DFT (r2SCAN) run on an extra Rh atom in amorphous TiO2, charge +1, mean over cells (remark: not checked against measurements; a learned potential made the glass) finished: barrier to diffuse 10 Å from its lowest-energy site = 2.19 eV
DD-PBE0 on r²SCAN geometries run on Ag interstitial in a-HfO2, total charge 0, sample mean over the set of cells (remark: not checked against measurements; a learned potential made the glass; a lower path may be missing; charge or spin leaves the guest in some cells; may be too low, as a lower state was found) finished: barrier to diffuse 10 Å from its lowest-energy site = 2.87 eV
DFT (r2SCAN) run on an extra Ca atom in amorphous HfO2, charge +2, mean over cells (remark: not checked against measurements; a learned potential made the glass; a lower path may be missing) finished: barrier to diffuse 10 Å from its lowest-energy site = 3.99 eV
r²SCAN+rVV10 on r²SCAN geometries run on single added Co atom in borophosphosilicate glass of composition B:P:Si = 3:2:14, total charge +1, sample mean over the set of cells (remark: not checked against measurements; the glass is a bond-switching model) finished: barrier to diffuse 10 Å from its lowest-energy site = 1.70 eV
DD-PBE0 on r²SCAN geometries run on extra nickel atom in amorphous hydrogenated silicon carbide (a-SiC:H) with H content of 42%, total charge 0, sample mean over the set of cells (remark: not checked against measurements; the glass is a bond-switching model) finished: barrier to diffuse 10 Å from its lowest-energy site = 1.83 eV
DFT (r2SCAN) run on an extra Ni atom in amorphous Si2N2O, charge 0, mean over cells (remark: not checked against measurements; a learned potential made the glass) finished: barrier to diffuse 10 Å from its lowest-energy site = 2.36 eV
DFT (r2SCAN) run on an extra Sc atom in hydrogenated amorphous silicon carbide (SiC:H) with 42% H, charge +1, mean over cells (remark: not checked against measurements; the glass is a bond-switching model; a lower path may be missing) finished: barrier to diffuse 10 Å from its lowest-energy site = 3.09 eV